Simulation summary

Task: estimate the r2SCAN meta-GGA result for a Zn atom (bonded to 4 O; 3.49 Å from the defect) at an O vacancy holding one H (charge -1; as H on metal; the missing O was bonded to 2 Ga and 2 Zn; nearest metals Ga at 1.1 Å, Ga at 1.7 Å, Zn at 2.3 Å, Zn at 2.4 Å and Zn at 3.5 Å) in amorphous oxide of Ga and Zn in the atomic ratio 1:1 (remark: such values missed their lab check; a learned potential made the glass; metals trap two of the electrons).
Answer: C_Q(⁶⁷Zn) 20.2 MHz and EFG tensor asymmetry 0.59

Task: estimate the r2SCAN meta-GGA result for a Zn atom (bonded to 4 O at 1.87 to 2.17 Å) in amorphous In-Ga-Zn oxide (In:Ga:Zn = 2:1:2) (defect-free, quenched sample 6) (remark: such values missed their lab check; a learned potential made the glass).
Answer: C_Q(⁶⁷Zn) 33.3 MHz and EFG tensor asymmetry 0.46